Crystal & Symmetry & Case & Method & Remark & Binding energy to the dislocation (positive if they attract, charge +1) [eV] \\
\hline
boron nitride (BN) & F4̄3m, no. 216 & N vacancy at the undissociated screw dislocation, 1/2⟨110⟩ Burgers vector, ⟨110⟩ line direction, most stable core configuration found, defect spacing 10.2 Å along the line & dielectric-dependent r2SCAN hybrid on r2SCAN geometries & the same calculation in r2SCAN missed its lab check in Si & 2.05 \\